Calculated properties

## MoS3TeTi in P3m1, Sb substitutional on S (SbS) (site 1 of 3), x_Sb = 16.7%
PBEsol results
cell spin magnetic moment: 0.196 Bohr magnetons
maximum local spin moment: 0.167 Bohr magnetons

## Cd2PS6Sb, neutral Sb on the Cd site (SbCd) in a sheet, 30-site supercell
r²SCAN+D3(BJ) results
remark: doubtful
cell spin magnetic moment: 0.500 Bohr magnetons
maximum local spin moment: 0.031 Bohr magnetons

## HfGeO4 in I41/a, N substituting for O, 1 in 16
r2SCAN results
cell spin magnetic moment: 1 Bohr magnetons
maximum local spin moment: 0.578 Bohr magnetons

## Mn3O4 in I41/amd, N substituting for O, 1 in 16
PBE results
remark: not the ground state; doubtful: the moment doesn't fit the electron count, so bands are partly filled on this k-mesh
cell spin magnetic moment: 50.81 Bohr magnetons
maximum local spin moment: 3.855 Bohr magnetons

## CdO4Zn3 in Pm, Ag substitutional on Zn (AgZn) (site 2 of 3), at a (001) biaxial strain of -1.5% (ordered structure's axes), site fraction 1/12
PBE results
cell spin magnetic moment: 1 Bohr magnetons
maximum local spin moment: 0.273 Bohr magnetons

## Ge5N8Si in Cc, neutral vacancy on the Ge sublattice (VGe) (site 3 of 5), 28-site supercell
r2SCAN results
cell spin magnetic moment: 4 Bohr magnetons
maximum local spin moment: 0.671 Bohr magnetons

## Cd2Se2TeZn in Cm, neutral vacancy on the Cd sublattice (VCd) (site 4 of 4), 36-site supercell
PBEsol results
remark: doubtful
cell spin magnetic moment: 0.273 Bohr magnetons
maximum local spin moment: 0.036 Bohr magnetons

## CdZnSe2 in P3m1, Bi substituting for Se (next to 3 Cd and 1 Zn), 1 in 16
r2SCAN results
remark: doubtful: the moment doesn't fit the electron count, so bands are partly filled on this k-mesh
cell spin magnetic moment: 0.779 Bohr magnetons
maximum local spin moment: 0.242 Bohr magnetons